amorphous In-Zn mixed oxide with a molar In-to-Zn ratio of 5:1, O atom (bonded to 4 In; 3.57 Å from the defect) at an O vacancy (charge +2; the missing O was bonded to 4 In; nearest metals In at 2.0 Å, In at 2.5 Å, In at 2.9 Å, In at 3.0 Å and Zn at 3.2 Å) by DFT-r2SCAN (remark: such values missed their lab check; a learned potential made the glass; includes a lasting rearrangement of the glass) → ¹⁷O quadrupole coupling C_Q (eQV_zz/h) 1.04 MHz, quadrupole asymmetry parameter η 0.88
amorphous InGaZnO_x (In/Ga/Zn molar ratio 3/2/1), O atom (bonded to 1 In, 1 Ga and 1 Zn; 3.31 Å from the defect) at an O vacancy (charge 0; the missing O was bonded to 3 In; nearest metals In at 1.7 Å, In at 2.0 Å, In at 2.3 Å, Ga at 3.0 Å and Ga at 3.5 Å) by DFT-r2SCAN (remark: such values missed their lab check; a learned potential made the glass; the sign means little, as η is near 1) → ¹⁷O quadrupole coupling C_Q (eQV_zz/h) 4.28 MHz, quadrupole asymmetry parameter η 0.94
amorphous In-Ga mixed oxide with a molar In-to-Ga ratio of 1:5, O atom (bonded to 3 Ga at 1.81 to 1.99 Å), defect-free, melt-quenched sample 4 by LAK on r²SCAN geometries (remark: such values missed their lab check; a learned potential made the glass; the sign means little, as η is near 1) → ¹⁷O quadrupole coupling C_Q (eQV_zz/h) 5.13 MHz
amorphous Ga2O3, O atom (bonded to 3 Ga; 3.80 Å from the defect) at interstitial H (charge +1; as a hydroxyl; nearest metals Ga at 2.4 Å, Ga at 2.5 Å, Ga at 2.8 Å, Ga at 3.0 Å and Ga at 3.1 Å) by LAK on r²SCAN geometries (remark: such values missed their lab check; a learned potential made the glass; includes a lasting rearrangement of the glass) → ¹⁷O quadrupole coupling C_Q (eQV_zz/h) 5.29 MHz
amorphous InGaZnO4 (cooled at 3 K/ps), O atom (bonded to 1 In and 2 Ga at 1.87 to 2.21 Å), defect-free, quenched sample 6 by LAK on r²SCAN geometries (remark: such values missed their lab check; a learned potential made the glass) → ¹⁷O quadrupole coupling C_Q (eQV_zz/h) 2.74 MHz
amorphous In-Ga-Zn oxide (In:Ga:Zn = 2:3:1), O atom (bonded to 2 In, 1 Ga and 1 Zn; 3.73 Å from the defect) at interstitial H (charge +1; as a hydroxyl; nearest metals Ga at 2.3 Å, In at 2.6 Å, In at 2.7 Å, In at 2.9 Å and In at 2.9 Å) by HSE06 on r²SCAN geometries (remark: such values missed their lab check; a learned potential made the glass) → ¹⁷O quadrupole coupling C_Q (eQV_zz/h) -1.38 MHz
amorphous Ga-Zn mixed oxide with a molar Ga-to-Zn ratio of 1:1, O atom (bonded to 2 Ga and 2 Zn; 3.71 Å from the defect) at interstitial H (charge -1; as H on metal; nearest metals Ga at 1.6 Å, Zn at 2.2 Å, Ga at 2.5 Å, Zn at 2.9 Å and Zn at 3.0 Å) by HSE06 on r²SCAN geometries (remark: such values missed their lab check; a learned potential made the glass; usually not the lowest form at this charge) → ¹⁷O quadrupole coupling C_Q (eQV_zz/h) 3.62 MHz
amorphous In-Ga mixed oxide with a molar In-to-Ga ratio of 2:1, O atom (bonded to 2 In and 1 Ga at 1.85 to 2.16 Å), defect-free, melt-quenched sample 7 by r²SCAN with semicore states (remark: such values missed their lab check; a learned potential made the glass) → ¹⁷O quadrupole coupling C_Q (eQV_zz/h) 5.08 MHz
amorphous In-Zn mixed oxide with a molar In-to-Zn ratio of 1:2, O atom (bonded to 2 In and 2 Zn; 2.84 Å from the defect) at an O vacancy with one H 2.4 Å away (charge -1; as H on metal; the missing O was bonded to 2 In and 2 Zn; the metals nearest to the vacant site are In at 1.8 Å, Zn at 2.2 Å, In at 2.4 Å, Zn at 2.4 Å and Zn at 3.5 Å) by HSE06 on r²SCAN geometries (remark: such values missed their lab check; a learned potential made the glass; it may ionize in a larger cell; metals trap two of the electrons, and in HSE06 such forms are almost never as stable as charge +1) → ¹⁷O quadrupole coupling C_Q (eQV_zz/h) -2.13 MHz
amorphous Ga-Zn mixed oxide with a molar Ga-to-Zn ratio of 5:1, O atom (bonded to 3 Ga at 1.80 to 1.92 Å), defect-free, melt-quenched sample 3 by LAK on r²SCAN geometries (remark: such values missed their lab check; a learned potential made the glass) → ¹⁷O quadrupole coupling C_Q (eQV_zz/h) 5.08 MHz
amorphous InGaZnO_x (In/Ga/Zn molar ratio 1/2/1), O atom (bonded to 1 In, 1 Ga and 1 Zn at 1.82 to 2.09 Å), defect-free, melt-quenched sample 6 by LAK on r²SCAN geometries (remark: such values missed their lab check; a learned potential made the glass) → ¹⁷O quadrupole coupling C_Q (eQV_zz/h) 4.47 MHz
amorphous Ga-Zn mixed oxide with a molar Ga-to-Zn ratio of 2:1, O atom (bonded to 3 Ga; 3.09 Å from the defect) at an O vacancy holding one H (charge +1; as H on metal; the missing O was bonded to 3 Ga; nearest metals Ga at 1.8 Å, Ga at 1.9 Å, Ga at 2.9 Å, Ga at 3.5 Å and Zn at 3.5 Å) by DFT-r2SCAN (remark: such values missed their lab check; a learned potential made the glass) → ¹⁷O quadrupole coupling C_Q (eQV_zz/h) 5.46 MHz, quadrupole asymmetry parameter η 0.66